According to DFT (PBEsol), MnFe₅ [#10] has a smallest first-neighbour distance of manganese of 2.401 Å and a longest Mn bond length in the first coordination shell of 2.411 Å.